{"compound": "Ti3NbFe6Sb4", "space_group": "Cmm2, #35", "method": "r2SCAN", "shear elastic modulus [GPa]": 76, "Young modulus [GPa]": 191}
{"compound": "MgNiMnO4", "space_group": "C2/c, #15", "method": "r²SCAN+U", "shear elastic modulus [GPa]": 89, "Young modulus [GPa]": 222}
{"compound": "CrNb12O10", "space_group": "I4mm", "method": "r2SCAN", "shear elastic modulus [GPa]": 126, "Young modulus [GPa]": 318}
{"compound": "Mo5B3", "space_group": "I4/mcm", "method": "r2SCAN", "shear elastic modulus [GPa]": 178, "Young modulus [GPa]": 448}
{"compound": "AlCr7O12", "space_group": "R3, #146", "method": "r²SCAN+U", "shear elastic modulus [GPa]": 126, "Young modulus [GPa]": 321}
{"compound": "Cu2O(SeO4)", "space_group": "C2/c, #15", "method": "r²SCAN+U+rVV10", "shear elastic modulus [GPa]": 38, "Young modulus [GPa]": 101}
{"compound": "Nb3S4", "space_group": "C2/m", "method": "r²SCAN+rVV10", "shear elastic modulus [GPa]": 67, "Young modulus [GPa]": 168}
{"compound": "Ga4As3N", "space_group": "P-43m, #215", "method": "r2SCAN", "shear elastic modulus [GPa]": 52, "Young modulus [GPa]": 130}
{"compound": "LaCo3Ga2", "space_group": "P6/mmm, #191", "method": "r2SCAN", "shear elastic modulus [GPa]": 60, "Young modulus [GPa]": 152}
{"compound": "CaYCo2N2", "space_group": "P-4m2, #115", "method": "r2SCAN", "shear elastic modulus [GPa]": 70, "Young modulus [GPa]": 178}
{"compound": "CaSc2GaZrN5", "space_group": "P3m1", "method": "r2SCAN", "shear elastic modulus [GPa]": 123, "Young modulus [GPa]": 302}
{"compound": "CsMnIO6", "space_group": "P2_1/m, #11", "method": "r²SCAN+U", "shear elastic modulus [GPa]": 72, "Young modulus [GPa]": 175}
{"compound": "AlBO3", "space_group": "C2/c, #15", "method": "r2SCAN", "shear elastic modulus [GPa]": 152, "Young modulus [GPa]": 375}
{"compound": "PbGe2O6", "space_group": "P-31m, #162", "method": "r2SCAN", "shear elastic modulus [GPa]": 98, "Young modulus [GPa]": 251}
{"compound": "YMgPd", "space_group": "P-62m, #189", "method": "r2SCAN", "shear elastic modulus [GPa]": 18, "Young modulus [GPa]": 51}
{"compound": "V2B2O5", "space_group": "Pna2_1, #33", "method": "r²SCAN+U", "shear elastic modulus [GPa]": 98, "Young modulus [GPa]": 247}
{"compound": "LaCoC", "space_group": "P4/mmm, #123", "method": "r2SCAN", "shear elastic modulus [GPa]": 50, "Young modulus [GPa]": 130}
{"compound": "Bi2SnSe4", "space_group": "R-3m, #166", "method": "r²SCAN+rVV10", "shear elastic modulus [GPa]": 23, "Young modulus [GPa]": 56}
{"compound": "CoPdGe", "space_group": "Cmcm, #63", "method": "r2SCAN", "shear elastic modulus [GPa]": 52, "Young modulus [GPa]": 140}
{"compound": "MgInAlSiS6", "space_group": "P3_1, #144", "method": "r2SCAN", "shear elastic modulus [GPa]": 18, "Young modulus [GPa]": 46}
{"compound": "TlMnO3", "space_group": "Pnma, #62", "method": "r2SCAN", "shear elastic modulus [GPa]": 56, "Young modulus [GPa]": 152}
{"compound": "LaFe4Al8", "space_group": "P1", "method": "r2SCAN", "shear elastic modulus [GPa]": 76, "Young modulus [GPa]": 184}
{"compound": "TiRuO4", "space_group": "I4_1/a, #88", "method": "r²SCAN+U", "shear elastic modulus [GPa]": 105, "Young modulus [GPa]": 276}
{"compound": "Heusler Ni2TaGa", "method": "r2SCAN", "shear elastic modulus [GPa]": 51, "Young modulus [GPa]": 142}